Relaxed structures from a DFT study of these cases:
- a 2-atom Pd cluster on a free monolayer of MoS2, with one top S in 16 missing
- a single Pd adatom on a free monolayer of MoS2, with one top S in 16 missing
- a 3-atom Pd cluster on a free monolayer of MoS2, with one top S in 16 missing
- a 4-atom Pd cluster on a free monolayer of MoS2, with one top S in 16 missing
- a 5-atom Pd cluster on a free monolayer of MoS2, with one top S in 16 missing
- a 6-atom Pd cluster on a free monolayer of MoS2, with one top S in 16 missing

They can include metastable forms and reference structures, such as a clean host or a free molecule. Learned potentials proposed many of the starting structures, and made any amorphous part.

A slab (Mo16PdS31), relaxed in r2SCAN+rVV10 with the first atom held:
48
Lattice="12.6927 0 0 -6.3464 10.9922 0 0 0 21.7" pbc="T T F"
S 1.587 0.916 2.052
S 4.751 0.915 2.096
S 7.918 0.915 2.095
S 11.082 0.916 2.052
S -0.012 3.663 2.079
S 3.167 3.658 2.088
S 6.335 3.658 2.096
S 9.502 3.658 2.088
S -1.597 6.409 2.079
S 1.573 6.409 2.079
S 4.752 6.397 2.052
S 7.917 6.397 2.052
S -3.177 9.167 2.052
S -0.012 9.164 2.088
S 3.153 9.167 2.051
S 6.335 9.158 2.06
Mo -0.012 1.812 3.617
Mo 3.158 1.825 3.642
Mo 9.512 1.826 3.643
Mo -1.601 4.576 3.636
Mo 1.578 4.576 3.636
Mo 4.749 4.583 3.642
Mo 7.92 4.583 3.643
Mo -3.2 7.334 3.617
Mo -0.012 7.329 3.636
Mo 3.177 7.334 3.617
Mo 6.335 7.326 3.583
Mo -4.772 10.074 3.583
Mo -1.603 10.072 3.643
Mo 1.58 10.072 3.642
Mo 4.748 10.074 3.583
Mo 6.335 1.829 3.654
S 1.541 0.862 5.171
S 4.741 0.91 5.203
S 7.928 0.91 5.203
S 11.127 0.863 5.17
S -0.012 3.648 5.181
S 3.159 3.663 5.197
S 6.334 3.669 5.204
S 9.51 3.663 5.197
S -1.61 6.416 5.181
S 1.587 6.416 5.181
S 4.776 6.465 5.171
S 7.894 6.463 5.17
S -3.245 9.154 5.17
S -0.012 9.155 5.197
S 3.221 9.154 5.17
Pd 6.335 9.158 5.496

A slab (Mo16PdS31), relaxed in PBEsol with the first atom held:
48
Lattice="12.6927 0 0 -6.3464 10.9922 0 0 0 21.7" pbc="T T F"
S 1.587 0.916 2.052
S 4.747 0.914 2.097
S 7.916 0.914 2.097
S 11.077 0.917 2.051
S -0.014 3.661 2.079
S 3.165 3.657 2.089
S 6.332 3.658 2.097
S 9.499 3.657 2.088
S -1.6 6.408 2.078
S 1.572 6.408 2.079
S 4.749 6.394 2.051
S 7.915 6.394 2.051
S -3.177 9.167 2.051
S -0.015 9.165 2.088
S 3.147 9.167 2.051
S 6.332 9.156 2.061
Mo -0.014 1.81 3.609
Mo 3.153 1.825 3.637
Mo 6.332 1.829 3.646
Mo 9.511 1.825 3.636
Mo -1.604 4.575 3.627
Mo 1.575 4.575 3.628
Mo 4.745 4.583 3.637
Mo 7.919 4.583 3.637
Mo -3.203 7.334 3.608
Mo -0.014 7.328 3.627
Mo 3.175 7.334 3.609
Mo 6.332 7.32 3.575
Mo -4.771 10.074 3.575
Mo -1.606 10.07 3.637
Mo 1.577 10.07 3.636
Mo 4.742 10.075 3.574
S 1.539 0.861 5.155
S 4.74 0.909 5.187
S 7.924 0.909 5.187
S 11.124 0.861 5.154
S -0.015 3.647 5.163
S 3.156 3.663 5.182
S 6.332 3.667 5.187
S 9.509 3.663 5.181
S -1.613 6.415 5.163
S 1.584 6.416 5.164
S 4.774 6.463 5.155
S 7.891 6.463 5.154
S -3.248 9.153 5.154
S -0.014 9.153 5.181
S 3.22 9.155 5.154
Pd 6.331 9.157 5.472

A slab (Mo16PdS31), relaxed in rev-vdW-DF2 with the first atom held:
48
Lattice="12.6927 0 0 -6.3464 10.9922 0 0 0 21.7" pbc="T T F"
S 1.587 0.916 2.052
S 4.75 0.918 2.091
S 7.918 0.918 2.091
S 11.083 0.915 2.052
S -0.012 3.665 2.077
S 3.166 3.661 2.085
S 6.334 3.661 2.091
S 9.503 3.661 2.084
S -1.598 6.412 2.076
S 1.574 6.412 2.077
S 4.755 6.403 2.052
S 7.913 6.403 2.052
S -3.181 9.172 2.051
S -0.012 9.166 2.084
S 3.157 9.171 2.052
S 6.334 9.16 2.063
Mo -0.012 1.815 3.627
Mo 9.512 1.829 3.649
Mo -1.601 4.579 3.644
Mo 1.578 4.579 3.645
Mo 7.92 4.585 3.65
Mo -3.2 7.337 3.626
Mo -0.012 7.332 3.644
Mo 3.176 7.337 3.627
Mo 6.334 7.329 3.601
Mo -4.773 10.076 3.6
Mo -1.604 10.075 3.649
Mo 1.579 10.075 3.65
Mo 4.748 10.076 3.6
Mo 3.157 1.829 3.651
Mo 6.334 1.832 3.66
Mo 4.749 4.585 3.65
S 1.544 0.87 5.193
S 4.742 0.912 5.222
S 7.927 0.913 5.221
S 11.125 0.871 5.193
S -0.012 3.652 5.201
S 3.16 3.666 5.217
S 6.335 3.671 5.222
S 9.51 3.665 5.216
S -1.61 6.419 5.201
S 1.585 6.419 5.202
S 4.772 6.462 5.193
S 7.898 6.462 5.193
S -3.24 9.156 5.192
S -0.012 9.158 5.216
S 3.216 9.157 5.193
Pd 6.334 9.161 5.533

A slab (Mo16Pd2S31), relaxed in r2SCAN+rVV10 with the first atom held:
49
Lattice="12.6927 0 0 -6.3464 10.9922 0 0 0 21.7" pbc="T T F"
S 1.587 0.916 2.052
S 4.753 0.919 2.102
S 7.915 0.919 2.102
S 11.081 0.916 2.052
S -0.012 3.665 2.081
S 3.169 3.66 2.096
S 6.334 3.662 2.113
S 9.499 3.661 2.096
S -1.597 6.409 2.082
S 1.573 6.409 2.082
S 4.763 6.407 2.104
S 7.905 6.407 2.104
S 6.334 9.136 2.096
S -3.176 9.167 2.059
S -0.012 9.167 2.09
S 3.151 9.167 2.059
Mo -0.012 1.813 3.617
Mo 3.154 1.825 3.647
Mo 9.514 1.825 3.647
Mo -1.599 4.576 3.641
Mo 1.575 4.576 3.641
Mo -3.182 7.338 3.63
Mo -0.012 7.329 3.638
Mo 3.157 7.338 3.631
Mo -4.771 10.083 3.59
Mo -1.602 10.076 3.647
Mo 1.577 10.076 3.647
Mo 4.746 10.083 3.59
Mo 6.334 1.83 3.665
Mo 4.742 4.574 3.667
Mo 7.926 4.574 3.667
Mo 6.334 7.331 3.653
S 1.536 0.865 5.177
S 4.738 0.909 5.21
S 7.93 0.909 5.21
S 11.132 0.865 5.177
S -0.012 3.646 5.184
S 3.145 3.65 5.209
S 9.523 3.65 5.209
S 6.334 3.663 5.22
S -1.595 6.414 5.189
S 1.57 6.414 5.189
S 4.702 6.422 5.22
S 7.965 6.422 5.221
S -3.24 9.161 5.177
S -0.012 9.157 5.201
S 3.215 9.161 5.177
Pd 6.334 9.208 5.516
Pd 6.33 6.824 6.787

A slab (Mo16Pd2S31), relaxed in r2SCAN+rVV10 with the first atom held:
49
Lattice="12.6927 0 0 -6.3464 10.9922 0 0 0 21.7" pbc="T T F"
S 1.587 0.916 2.052
S 4.739 6.404 2.027
S 7.924 6.404 2.027
S -3.183 9.174 2.043
S 3.152 9.174 2.043
S 4.75 0.919 2.074
S 7.912 0.919 2.074
S 11.075 0.917 2.052
S -0.015 3.667 2.064
S 3.163 3.665 2.067
S 6.331 3.666 2.072
S 9.499 3.666 2.066
S -1.599 6.413 2.063
S 1.569 6.413 2.063
S -0.015 9.169 2.072
S 6.331 9.165 2.06
Mo -0.015 1.828 3.602
Mo 3.169 1.838 3.623
Mo 6.331 1.836 3.631
Mo 9.493 1.838 3.623
Mo -1.603 4.581 3.62
Mo 1.572 4.58 3.62
Mo 4.745 4.593 3.619
Mo 7.918 4.592 3.618
Mo -3.2 7.338 3.601
Mo -0.016 7.333 3.62
Mo 3.169 7.338 3.601
Mo 6.331 7.317 3.556
Mo -4.773 10.074 3.589
Mo -1.606 10.079 3.627
Mo 1.575 10.079 3.627
Mo 4.742 10.074 3.589
S 1.558 0.878 5.167
S 4.747 0.918 5.185
S 7.916 0.918 5.185
S 11.104 0.879 5.168
S -0.015 3.659 5.172
S 3.162 3.675 5.178
S 6.331 3.68 5.178
S 9.5 3.675 5.178
S -1.612 6.42 5.165
S 1.581 6.42 5.165
S 4.774 6.47 5.151
S 7.888 6.47 5.151
S -3.236 9.152 5.161
S -0.015 9.16 5.181
S 3.206 9.152 5.161
Pd 6.331 9.155 5.48
Pd -0.016 0.445 6.83

A slab (Mo16Pd2S31), relaxed in PBEsol with the first atom held:
49
Lattice="12.6927 0 0 -6.3464 10.9922 0 0 0 21.7" pbc="T T F"
S 1.587 0.916 2.052
S 4.751 0.92 2.1
S 7.914 0.92 2.1
S 11.078 0.916 2.051
S -0.014 3.667 2.079
S 3.168 3.662 2.094
S 6.333 3.666 2.113
S 9.497 3.662 2.094
S -1.6 6.412 2.081
S 1.572 6.412 2.081
S 4.767 6.411 2.114
S 7.897 6.411 2.114
S 6.333 9.127 2.109
S -3.178 9.17 2.06
S -0.014 9.169 2.088
S 3.15 9.169 2.06
Mo -0.014 1.815 3.607
Mo 3.152 1.827 3.638
Mo 9.513 1.827 3.638
Mo -1.601 4.578 3.631
Mo 1.573 4.578 3.631
Mo -3.182 7.342 3.625
Mo -0.014 7.332 3.628
Mo 3.154 7.342 3.625
Mo -4.77 10.087 3.586
Mo -1.603 10.077 3.639
Mo 1.575 10.077 3.639
Mo 4.742 10.087 3.585
Mo 6.333 1.831 3.656
Mo 4.739 4.574 3.661
Mo 7.927 4.574 3.661
Mo 6.332 7.327 3.667
S 1.534 0.87 5.161
S 4.737 0.912 5.192
S 7.929 0.911 5.192
S 11.131 0.87 5.161
S -0.014 3.647 5.165
S 3.14 3.65 5.193
S 9.525 3.65 5.193
S 6.333 3.664 5.203
S -1.594 6.415 5.173
S 1.566 6.415 5.172
S 4.684 6.414 5.212
S 7.98 6.414 5.213
S -3.239 9.166 5.162
S -0.014 9.159 5.184
S 3.211 9.166 5.161
Pd 6.332 9.215 5.501
Pd 6.332 6.824 6.725

A slab (Mo16Pd2S31), relaxed in rev-vdW-DF2 with the first atom held:
49
Lattice="12.6927 0 0 -6.3464 10.9922 0 0 0 21.7" pbc="T T F"
S 1.587 0.916 2.052
S 4.752 0.919 2.098
S 7.917 0.919 2.099
S 11.081 0.917 2.052
S -0.012 3.667 2.08
S 3.169 3.663 2.094
S 6.334 3.664 2.109
S 9.499 3.662 2.094
S -1.598 6.411 2.082
S 1.573 6.411 2.081
S 4.766 6.409 2.107
S 7.902 6.41 2.107
S 6.334 9.137 2.098
S -3.177 9.169 2.06
S -0.012 9.167 2.089
S 3.153 9.169 2.06
Mo -0.012 1.815 3.628
Mo -3.182 7.34 3.642
Mo -0.012 7.331 3.649
Mo 3.158 7.34 3.642
Mo -4.772 10.085 3.604
Mo 4.747 10.085 3.604
Mo 3.155 1.827 3.656
Mo 6.334 1.83 3.672
Mo 9.514 1.827 3.657
Mo -1.6 4.578 3.651
Mo 1.575 4.578 3.651
Mo 4.742 4.574 3.677
Mo 7.926 4.574 3.677
Mo 6.334 7.334 3.672
Mo -1.601 10.076 3.657
Mo 1.577 10.076 3.658
S 1.538 0.87 5.199
S 4.739 0.911 5.229
S 7.929 0.911 5.23
S 11.131 0.87 5.199
S -0.012 3.648 5.205
S 3.144 3.65 5.23
S 6.334 3.662 5.24
S 9.524 3.651 5.231
S -1.595 6.415 5.212
S 1.571 6.415 5.212
S 4.699 6.418 5.241
S 7.969 6.418 5.241
S -3.238 9.164 5.2
S -0.012 9.158 5.223
S 3.214 9.164 5.199
Pd 6.334 9.21 5.553
Pd 6.333 6.813 6.834

A slab (Mo16Pd3S31), relaxed in r2SCAN+rVV10 with the first atom held:
50
Lattice="12.6927 0 0 -6.3464 10.9922 0 0 0 21.7" pbc="T T F"
S 1.587 0.916 2.052
S 7.912 0.906 2.045
S 9.513 3.669 2.047
S -1.578 6.395 2.048
S 4.755 6.4 2.024
S 7.933 6.396 2.01
S -3.166 9.158 2.014
S 3.158 9.154 2.031
S 6.348 9.157 2.029
S 4.757 0.908 2.053
S 11.101 0.919 2.053
S 0.006 3.647 2.085
S 3.176 3.659 2.063
S 6.339 3.662 2.058
S 1.585 6.395 2.057
S -0.003 9.152 2.055
Mo 6.36 7.324 3.544
Mo 0.006 1.816 3.622
Mo 3.186 1.823 3.613
Mo 6.338 1.825 3.609
Mo 9.485 1.837 3.598
Mo -1.591 4.574 3.619
Mo 1.593 4.575 3.625
Mo 4.761 4.583 3.613
Mo 7.928 4.586 3.603
Mo -3.183 7.324 3.58
Mo 0 7.32 3.61
Mo 3.179 7.325 3.595
Mo -4.753 10.049 3.56
Mo 4.753 10.049 3.558
Mo -1.594 10.066 3.606
Mo 1.581 10.069 3.612
S 11.032 0.863 5.119
S 4.8 6.471 5.138
S 7.908 6.464 5.137
S -3.225 9.133 5.142
S 1.629 0.821 5.175
S 4.762 0.901 5.168
S 7.917 0.912 5.163
S -0.001 3.703 5.218
S 3.183 3.657 5.172
S 6.346 3.667 5.163
S 9.504 3.665 5.163
S -1.603 6.417 5.155
S 1.595 6.416 5.165
S 3.197 9.145 5.171
S -0.01 9.151 5.166
Pd 6.335 9.159 5.474
Pd -0.118 1.627 6.552
Pd 4.44 10.454 6.879

A slab (Mo16Pd3S31, net moment 2 μB), relaxed in r2SCAN+rVV10 with the first atom held:
50
Lattice="12.6927 0 0 -6.3464 10.9922 0 0 0 21.7" pbc="T T F"
S 1.587 0.916 2.052
S 11.065 0.915 2.042
S 7.883 6.436 2.048
S 6.326 9.186 2.003
S 4.744 0.939 2.109
S 7.897 0.938 2.101
S -0.013 3.684 2.072
S 3.166 3.679 2.088
S 6.319 3.677 2.101
S 9.477 3.682 2.086
S -1.61 6.446 2.066
S 1.569 6.443 2.074
S 4.761 6.432 2.057
S -3.202 9.209 2.056
S -0.026 9.197 2.096
S 3.158 9.209 2.055
Mo -0.023 1.813 3.597
Mo 3.145 1.844 3.649
Mo 9.501 1.836 3.636
Mo -1.614 4.607 3.616
Mo 1.581 4.606 3.626
Mo 4.745 4.611 3.648
Mo 7.892 4.618 3.638
Mo -3.219 7.365 3.606
Mo -0.023 7.355 3.634
Mo 3.178 7.371 3.61
Mo 6.327 7.41 3.572
Mo -4.828 10.07 3.574
Mo 1.575 10.1 3.649
Mo 4.787 10.075 3.57
Mo 6.325 1.855 3.668
Mo -1.621 10.099 3.653
S 1.512 0.864 5.165
S 4.724 0.935 5.218
S 7.927 0.934 5.216
S 11.128 0.872 5.16
S -0.018 3.665 5.159
S 3.148 3.689 5.2
S 6.323 3.703 5.216
S 9.495 3.69 5.185
S -1.628 6.436 5.173
S 1.583 6.446 5.175
S 4.78 6.516 5.163
S 7.874 6.513 5.164
S -3.282 9.173 5.168
S -0.025 9.174 5.204
S 3.237 9.184 5.166
Pd -0.319 3.642 7.346
Pd 9.827 3.671 7.37
Pd -1.572 3.536 9.574

A slab (Mo16Pd3S31, net moment 2 μB), relaxed in r2SCAN+rVV10 with the first atom held:
50
Lattice="12.6927 0 0 -6.3464 10.9922 0 0 0 21.7" pbc="T T F"
S 1.587 0.916 2.052
S 4.776 6.418 2.048
S 7.898 6.422 2.05
S 3.169 9.209 2.04
S 6.337 9.18 1.999
S 4.754 0.936 2.101
S 7.915 0.938 2.103
S 11.075 0.914 2.053
S -0.019 3.672 2.073
S 3.168 3.668 2.081
S 6.337 3.668 2.1
S 9.494 3.672 2.093
S -1.609 6.426 2.07
S 1.566 6.425 2.071
S -3.195 9.199 2.051
S -0.016 9.192 2.085
Mo -0.016 1.815 3.609
Mo 3.154 1.837 3.643
Mo 9.512 1.835 3.649
Mo -1.604 4.592 3.634
Mo 1.576 4.582 3.625
Mo 4.751 4.596 3.639
Mo 7.911 4.606 3.646
Mo -3.212 7.357 3.607
Mo -0.025 7.353 3.624
Mo 3.189 7.367 3.586
Mo 6.34 7.401 3.564
Mo -4.819 10.068 3.57
Mo -1.611 10.095 3.643
Mo 1.588 10.091 3.641
Mo 4.794 10.062 3.567
Mo 6.334 1.847 3.666
S 4.788 6.503 5.149
S 1.525 0.858 5.165
S 4.732 0.926 5.213
S 7.931 0.919 5.213
S 11.136 0.856 5.165
S -0.013 3.658 5.175
S 3.155 3.68 5.194
S 6.329 3.694 5.215
S 9.508 3.685 5.2
S -1.62 6.439 5.174
S 1.588 6.44 5.154
S 7.881 6.506 5.164
S -3.271 9.172 5.161
S -0.014 9.171 5.196
S 3.245 9.163 5.159
Pd 1.934 6.464 7.337
Pd 4.477 6.511 7.337
Pd 3.204 6.359 9.554

A slab (Mo16Pd3S31, net moment 2 μB), relaxed in r2SCAN+rVV10 with the first atom held:
50
Lattice="12.6927 0 0 -6.3464 10.9922 0 0 0 21.7" pbc="T T F"
S 1.587 0.916 2.052
S 7.898 6.421 2.047
S -3.192 9.205 2.042
S 3.164 9.205 2.043
S 6.333 9.182 1.992
S 4.747 0.934 2.099
S 7.916 0.934 2.098
S 11.077 0.914 2.05
S -0.014 3.674 2.077
S 3.164 3.667 2.086
S 6.331 3.668 2.09
S 9.501 3.668 2.085
S -1.597 6.424 2.066
S 1.569 6.424 2.068
S 4.765 6.42 2.05
S -0.014 9.186 2.088
Mo -0.015 1.813 3.609
Mo 3.153 1.834 3.647
Mo 9.512 1.835 3.644
Mo -1.605 4.591 3.632
Mo 1.578 4.591 3.632
Mo 4.752 4.594 3.637
Mo 7.913 4.594 3.634
Mo -0.014 7.345 3.629
Mo -3.203 7.362 3.59
Mo 3.177 7.364 3.592
Mo 6.333 7.405 3.559
Mo -4.82 10.062 3.564
Mo -1.613 10.093 3.642
Mo 1.586 10.093 3.642
Mo 4.794 10.063 3.565
Mo 6.332 1.846 3.656
S 4.779 6.5 5.148
S 7.889 6.497 5.146
S 1.524 0.851 5.163
S 4.735 0.924 5.21
S 7.929 0.925 5.208
S 11.137 0.855 5.163
S -0.015 3.658 5.172
S 3.158 3.681 5.198
S 6.333 3.691 5.206
S 9.506 3.683 5.197
S -1.622 6.439 5.169
S 1.593 6.439 5.169
S -3.273 9.165 5.159
S -0.016 9.169 5.194
S 3.244 9.169 5.159
Pd 5.067 6.491 7.335
Pd 7.609 6.489 7.333
Pd 6.339 6.099 9.527

A slab (Mo16Pd3S31), relaxed in r2SCAN+rVV10 with the first atom held:
50
Lattice="12.6927 0 0 -6.3464 10.9922 0 0 0 21.7" pbc="T T F"
S 1.587 0.916 2.052
S 7.926 6.415 2.046
S 4.753 0.911 2.093
S 7.92 0.912 2.091
S 11.092 0.925 2.067
S -0.002 3.686 2.062
S 3.164 3.654 2.068
S 6.347 3.652 2.073
S 9.51 3.681 2.066
S -1.584 6.433 2.075
S 1.58 6.428 2.077
S 4.76 6.402 2.058
S -3.176 9.177 2.061
S -0.001 9.179 2.103
S 3.17 9.187 2.103
S 6.33 9.17 2.092
Mo 0.003 1.849 3.609
Mo 3.159 1.828 3.634
Mo 6.34 1.833 3.645
Mo 9.506 1.857 3.627
Mo -1.593 4.595 3.622
Mo 1.584 4.591 3.624
Mo 4.757 4.559 3.616
Mo 7.925 4.594 3.625
Mo -3.19 7.342 3.618
Mo -0.002 7.339 3.643
Mo 3.174 7.325 3.622
Mo 6.354 7.325 3.596
Mo -4.771 10.078 3.6
Mo 4.767 10.099 3.629
Mo -1.604 10.078 3.65
Mo 1.581 10.095 3.671
S 1.542 0.881 5.171
S 4.742 0.921 5.2
S 7.934 0.941 5.205
S 11.119 0.981 5.168
S -0.001 3.679 5.172
S 3.165 3.663 5.182
S 6.343 3.67 5.185
S 9.511 3.691 5.182
S -1.602 6.423 5.18
S 1.589 6.414 5.189
S 4.799 6.406 5.153
S 7.913 6.461 5.171
S -3.248 9.157 5.183
S -0.018 9.165 5.211
S 3.216 9.16 5.225
Pd 6.301 9.137 5.53
Pd 4.265 7.856 6.869
Pd 4.319 10.494 6.867

A slab (Mo16Pd3S31), relaxed in r2SCAN+rVV10 with the first atom held:
50
Lattice="12.6927 0 0 -6.3464 10.9922 0 0 0 21.7" pbc="T T F"
S 1.587 0.916 2.052
S 4.757 0.948 2.033
S 7.929 0.948 2.033
S -0.004 3.688 2.004
S 3.181 3.689 2.019
S 6.343 3.694 2.033
S 9.504 3.688 2.02
S -1.597 6.447 2.004
S 1.588 6.447 2.004
S -0.004 9.205 2.02
S 11.098 0.916 2.053
S 4.785 6.455 2.053
S 7.899 6.455 2.053
S -3.202 9.211 2.053
S 3.195 9.211 2.052
S 6.342 9.191 2.172
Mo -0.004 1.873 3.579
Mo 3.175 1.87 3.591
Mo 6.343 1.863 3.591
Mo 9.511 1.87 3.592
Mo -1.591 4.611 3.561
Mo 1.583 4.611 3.56
Mo 4.752 4.603 3.592
Mo 7.932 4.604 3.592
Mo 6.342 7.341 3.648
Mo -3.169 7.354 3.579
Mo -0.004 7.36 3.561
Mo 3.161 7.354 3.579
Mo -4.747 10.117 3.647
Mo -1.582 10.108 3.592
Mo 1.575 10.108 3.592
Mo 4.74 10.116 3.647
S 4.759 0.949 5.148
S 7.927 0.949 5.148
S -0.004 3.717 5.117
S 3.157 3.702 5.139
S 6.342 3.692 5.148
S 9.528 3.702 5.139
S -1.572 6.432 5.118
S 1.564 6.432 5.117
S -0.004 9.178 5.139
S 1.563 1.01 5.166
S 11.122 1.01 5.167
S 4.691 6.429 5.167
S 7.993 6.428 5.167
S -3.132 9.143 5.167
S 3.124 9.143 5.166
Pd 6.342 7.678 6.3
Pd -5.042 9.947 6.298
Pd 5.031 9.947 6.301

A slab (Mo16Pd3S31, net moment 2 μB), relaxed in r2SCAN+rVV10 with the first atom held:
50
Lattice="12.6927 0 0 -6.3464 10.9922 0 0 0 21.7" pbc="T T F"
S 1.587 0.916 2.052
S -1.573 6.423 2.013
S 1.609 6.43 2.022
S 4.794 6.408 2.011
S 7.92 6.405 2.001
S -3.17 9.194 1.994
S 0.025 9.188 2.041
S 3.212 9.203 2.025
S 6.351 9.165 1.962
S 4.784 0.928 2.051
S 7.956 0.932 2.071
S 11.132 0.917 2.081
S 0.01 3.645 2.072
S 3.2 3.665 2.061
S 6.355 3.667 2.064
S 9.516 3.655 2.054
Mo -3.185 7.35 3.545
Mo 6.359 7.383 3.522
Mo -4.793 10.034 3.526
Mo 0.021 1.821 3.648
Mo 3.194 1.817 3.603
Mo 6.361 1.839 3.623
Mo 9.534 1.837 3.632
Mo -1.594 4.604 3.583
Mo 1.604 4.606 3.587
Mo 4.784 4.601 3.616
Mo 7.936 4.597 3.605
Mo 0.016 7.347 3.578
Mo 3.215 7.353 3.567
Mo 4.836 10.042 3.561
Mo -1.58 10.085 3.592
Mo 1.616 10.088 3.609
S 1.619 6.448 5.129
S -1.599 6.452 5.118
S 4.815 6.5 5.126
S 7.912 6.5 5.113
S -3.229 9.146 5.109
S 0.012 9.162 5.149
S 3.264 9.152 5.133
S 1.641 0.785 5.166
S 11.114 0.824 5.203
S 4.773 0.908 5.169
S 7.945 0.915 5.181
S 3.164 3.663 5.162
S 6.362 3.684 5.175
S 9.534 3.692 5.164
S 0.002 3.792 5.181
Pd 0.124 1.907 6.518
Pd 2.367 3.109 7.239
Pd 0.911 2.085 9.008

A slab (Mo16Pd3S31), relaxed in PBEsol with the first atom held:
50
Lattice="12.6927 0 0 -6.3464 10.9922 0 0 0 21.7" pbc="T T F"
S 1.587 0.916 2.052
S 7.926 6.416 2.042
S 4.752 0.913 2.09
S 7.918 0.913 2.089
S 11.092 0.926 2.069
S 0 3.686 2.06
S 3.163 3.654 2.065
S 6.346 3.652 2.07
S 9.51 3.683 2.062
S -1.583 6.435 2.071
S 1.583 6.43 2.076
S 4.76 6.403 2.06
S -3.177 9.18 2.059
S 0 9.181 2.1
S 3.171 9.192 2.109
S 6.327 9.174 2.098
Mo 3.158 1.83 3.624
Mo 6.339 1.835 3.635
Mo 0.004 1.851 3.602
Mo 9.504 1.861 3.616
Mo -1.592 4.596 3.61
Mo 1.585 4.592 3.615
Mo 4.756 4.558 3.607
Mo 7.926 4.595 3.612
Mo -3.189 7.343 3.607
Mo -0.001 7.34 3.632
Mo 3.176 7.325 3.617
Mo 6.356 7.321 3.589
Mo -4.769 10.08 3.595
Mo -1.604 10.078 3.639
Mo 4.765 10.106 3.629
Mo 1.578 10.097 3.664
S 4.803 6.404 5.139
S 1.544 0.884 5.154
S 4.742 0.922 5.181
S 7.934 0.945 5.186
S 11.115 0.995 5.155
S -0.002 3.682 5.154
S 3.164 3.663 5.164
S 6.344 3.671 5.167
S 9.511 3.695 5.162
S -1.602 6.424 5.16
S 1.586 6.413 5.172
S 7.918 6.459 5.152
S -3.245 9.156 5.165
S -0.022 9.166 5.192
S 3.208 9.161 5.208
Pd 6.299 9.132 5.508
Pd 4.266 7.861 6.809
Pd 4.329 10.487 6.803

A slab (Mo16Pd3S31), relaxed in rev-vdW-DF2 with the first atom held:
50
Lattice="12.6927 0 0 -6.3464 10.9922 0 0 0 21.7" pbc="T T F"
S 1.587 0.916 2.052
S 7.925 6.417 2.047
S 4.751 0.912 2.09
S 7.922 0.913 2.088
S 11.09 0.923 2.071
S -0.002 3.686 2.06
S 3.163 3.655 2.065
S 6.348 3.655 2.07
S 9.509 3.682 2.065
S -1.584 6.435 2.075
S 1.58 6.43 2.076
S 4.761 6.405 2.059
S -3.175 9.179 2.061
S 0 9.18 2.101
S 3.174 9.191 2.106
S 6.33 9.173 2.095
Mo 0.004 1.85 3.619
Mo 3.158 1.831 3.644
Mo 9.504 1.859 3.639
Mo -1.592 4.596 3.632
Mo 1.584 4.592 3.634
Mo 4.756 4.559 3.626
Mo 7.925 4.596 3.636
Mo -3.19 7.343 3.629
Mo 3.175 7.327 3.634
Mo 6.354 7.328 3.611
Mo -4.77 10.08 3.614
Mo 6.339 1.835 3.652
Mo -0.001 7.34 3.655
Mo -1.602 10.079 3.662
Mo 1.581 10.097 3.682
Mo 4.77 10.099 3.65
S 1.543 0.884 5.193
S 4.744 0.924 5.22
S 7.93 0.943 5.224
S 11.116 0.986 5.19
S -0.002 3.679 5.194
S 3.164 3.665 5.203
S 6.342 3.67 5.206
S 9.511 3.694 5.204
S -1.603 6.424 5.202
S 1.588 6.414 5.21
S 4.796 6.408 5.174
S 7.915 6.461 5.194
S -3.245 9.158 5.205
S -0.017 9.167 5.233
S 3.212 9.16 5.249
Pd 6.309 9.139 5.568
Pd 4.265 7.848 6.918
Pd 4.318 10.508 6.914

A slab (Mo16Pd3S31), relaxed in PBEsol with the first atom held:
50
Lattice="12.6927 0 0 -6.3464 10.9922 0 0 0 21.7" pbc="T T F"
S 1.587 0.916 2.052
S 7.915 0.907 2.02
S 11.098 0.912 2.022
S 6.332 3.643 2.027
S 9.502 3.641 2.015
S -1.589 6.382 1.988
S 1.58 6.392 1.993
S 4.753 6.375 1.969
S 7.918 6.373 1.963
S -3.16 9.144 1.956
S 6.323 9.14 1.973
S -0.008 9.154 2
S 3.16 9.162 1.972
S 4.73 0.918 2.06
S -0.006 3.623 2.056
S 3.169 3.622 2.064
Mo -3.191 7.311 3.514
Mo -0.008 7.316 3.538
Mo 3.179 7.324 3.525
Mo 6.335 7.308 3.487
Mo -4.763 10.009 3.491
Mo 4.743 10.05 3.516
Mo -0.028 1.79 3.601
Mo 3.164 1.806 3.622
Mo 6.343 1.816 3.583
Mo 9.497 1.814 3.57
Mo -1.609 4.57 3.56
Mo 1.582 4.588 3.572
Mo 4.761 4.582 3.574
Mo 7.921 4.57 3.559
Mo -1.594 10.047 3.559
Mo 1.581 10.058 3.554
S 1.514 0.676 5.143
S 11.035 0.817 5.145
S 7.925 0.886 5.12
S -0.013 3.739 5.149
S 6.343 3.662 5.119
S 9.505 3.656 5.109
S -1.61 6.415 5.081
S 1.588 6.437 5.088
S 4.785 6.474 5.078
S 7.898 6.456 5.066
S -3.221 9.11 5.065
S -0.003 9.13 5.099
S 3.209 9.13 5.08
S 4.817 0.849 5.178
S 3.163 3.746 5.163
Pd 6.343 9.124 5.411
Pd 0.059 1.824 6.444
Pd 3.01 1.794 6.413
